Within HSE06, a nearest-neighbor F_O–V_Hf pair in zircon-type HfSiO4 is found to have a metastable (0/-1) defect level above the top of the valence band of 1.29 eV, a metastable (0/-1) defect level below the bottom of the conduction band of 5.95 eV, a metastable (-1/-2) defect level above the top of the valence band of 2.12 eV, a metastable (-1/-2) defect level below the bottom of the conduction band of 5.13 eV, a metastable (-2/-3) defect level above the top of the valence band of 1.73 eV and a metastable (-2/-3) defect level below the bottom of the conduction band of 5.51 eV.
C on O's site in parawollastonite (CaSiO3) (space group P21/c) (site 4e at 0.27 0.12 0.39) was studied in r2SCAN with HSE06 band edges, where its emission FWHM at 300 K for hole capture in charge state -1 equals 0.75 eV.
The V_O defect in monoclinic Y3ONS2 (space group C2/m) (under the most favorable growth conditions for the defect) was studied in r2SCAN with HSE06 band edges (remark: further charges may be stable), where its charge-state +2 formation energy (EF at the VB maximum) equals -3.84 eV, its charge-state +1 formation energy (EF at the VB maximum) equals -1.87 eV and its charge-state 0 formation energy (EF at the VB maximum) equals 0.87 eV.
Within HSE06, trigonal GaSiPS (space group P3m1) is found to have a computed band gap energy Eg of the free-standing monolayer of 2.70 eV.
As on Se's site in In4Se3 (space group Pnnm) (site 4g at 0.35 0.1 0, in the growth that favours it most) was studied in r2SCAN+rVV10 with HSE06 band edges, where its charge-state 0 formation energy (EF at the VB maximum) equals 0.83 eV and its charge-state -1 formation energy (EF at the VB maximum) equals 0.84 eV.
The (10-2) surface of monoclinic BiTa3O9 (space group P21/m) (terminated by 2 O over 2 O and O, from the bulk band edges) was studied in HSE06, where its ionization energy equals 8.50 eV.
A nearest-neighbor Al_Si–Li_i pair in α-quartz SiO2 was studied in PBE0 (remark: some electrons of Al_Si–Li_i(-2) may be the host's own), where its (0/-2) defect level above the top of the valence band equals 8.08 eV.
The (010) surface of triclinic CoNi7Si8 (space group P-1) (terminated by Si over Ni, Si, Ni, Ni, Si and Co) was studied in r²SCAN, where its vacuum work function equals 4.51 eV.
The (01-13) surface of CdI2-type VI2 (terminated by I over V) was studied in r2SCAN+U+rVV10, where its outward shift δz of outer I atoms with respect to mid-slab equals -0.01 Å.
The (110) surface of tetragonal Ti5Te4 (space group I4/m) (terminated by Te over Ti) was studied in r²SCAN, where its half the trace of the surface stress tensor (tensile positive) equals -0.1 N/m.
The (100) surface of orthorhombic Sc2NiCuGa4 (space group Amm2) (terminated by a half-occupied layer of ScCu over Ga) was studied in r²SCAN, where its half the trace of the surface stress tensor (tensile positive) equals 1.3 N/m.
The N_S defect in tetragonal AgCd2AlS4 (space group I-42m) (under the most favorable growth conditions for the defect) was studied in r2SCAN with HSE06 band edges, where its charge-state +2 formation energy (EF at the VB maximum) equals 3.39 eV, its charge-state 0 formation energy (EF at the VB maximum) equals 3.43 eV and its charge-state -1 formation energy (EF at the VB maximum) equals 4.33 eV.
Within r2SCAN with HSE06 band edges, the As_Sb defect in tetragonal Ti2Ni2GaSb (space group I-42d) (under the most favorable growth conditions for the defect) is found to have a charge-state 0 formation energy (EF at the VB maximum) of 0.00 eV.
The Cl_O defect in triclinic Bi4Ta2O11 (space group P-1) (2i position, fractional coordinates 0.09, 0.61, 0.12) was studied in HSE06, where its (+1/-1) defect level above the top of the valence band equals 3.06 eV and its (+1/-1) defect level below the bottom of the conduction band equals 1.00 eV.
Within r2SCAN+rVV10, tetragonal ZnBeTe2 (space group I-42d) is found to have an E_f of -0.49 eV/atom.
Ga2AlTe3 (space group C2/m) was studied in r2SCAN+rVV10, where its energy cost of exfoliation per unit area (ΔE_exf) equals 14.1 meV Å⁻², its energy cost per atom of exfoliating a layer equals 56 meV per atom, its monolayer ionization energy equals 5.27 eV and its monolayer electron affinity equals 3.35 eV.